Simulation summary

CaLaAgSi3 (Fmmm, no. 69), Si-site Ga (site 1 of 2), 1 in 12
functional: optB88-vdW
remark: doubtful: it includes the strain energy of another functional's geometry
substitution energy: -0.09 eV

YPt3P (Pm, no. 6), P-site As, 1 in 6
functional: r²SCAN
substitution energy: 0.97 eV

NbMoSi2C4 (P3m1, no. 156), Mo-site In, 1 in 4
functional: PET-MAD-S 1.6 (machine-learned potential)
substitution energy: 1.12 eV

CaScPt2Ga2 (P-3m1, no. 164), Sc-site Mg, 1 in 6
functional: PET-OMat-S (machine-learned potential)
substitution energy: 0.96 eV

Gd2Ni12As7 (P-6, no. 174), Gd-site Y (15-fold site), 1 in 4
functional: PBEsol
substitution energy: 0.00 eV

La2PdSi3 (P6/mmm, no. 191), Si-site Pb, 1 in 12
functional: PBEsol
substitution energy: 1.53 eV

Rb2Pt3S4 (Fmmm, no. 69), S-site O, 1 in 16
functional: r²SCAN
substitution energy: 0.30 eV

Pb8Se3Te5 (P2/m, no. 10), Te-site Sb (site 1 of 3), 1 in 10
functional: HSE06
remark: doubtful
substitution energy: 1.51 eV